compound	system	theory	remark	quadrupole coupling C_Q of ⁷¹Ga [MHz]
a-InGaZnO4 at a low density of 5.24 g/cm³	Ga atom (bonded to 4 O at 1.81 to 1.89 Å) (the 2nd highest in coupling of 3 such), non-defective cell, melt-quench realization 1	LAK on r2SCAN geometries	such values missed their lab check; a learned potential made the glass	14.0